{"formula": "orthorhombic Mo3V5", "sg": "Pmm2, No. 25", "xc": "PBEsol", "electron-phonon resistivity at 300 K [uOhm cm]": 11.7}
{"formula": "tetragonal Cu3YP", "sg": "P4mm, No. 99", "xc": "PBEsol", "electron-phonon resistivity at 300 K [uOhm cm]": 14.5}
{"formula": "hexagonal ZnTa4GeC2", "sg": "P-6m2, No. 187", "xc": "r2SCAN", "electron-phonon resistivity at 300 K [uOhm cm]": 63.0}
{"formula": "orthorhombic NiRuMo2", "sg": "Cmmm, No. 65", "xc": "PBEsol", "electron-phonon resistivity at 300 K [uOhm cm]": 12.3}
{"formula": "rhombohedral CdPd2La", "sg": "R-3m, No. 166", "xc": "r2SCAN", "electron-phonon resistivity at 300 K [uOhm cm]": 20.5}
{"formula": "ScPt6In", "sg": "P4/mmm", "xc": "PBEsol", "electron-phonon resistivity at 300 K [uOhm cm]": 16.7}
{"formula": "trigonal Ni2YMgP2", "sg": "P-3m1, No. 164", "xc": "r2SCAN", "electron-phonon resistivity at 300 K [uOhm cm]": 16.9}
{"formula": "trigonal Pd2ZrLaSb2", "sg": "P-3m1, No. 164", "xc": "PBEsol", "electron-phonon resistivity at 300 K [uOhm cm]": 97.2}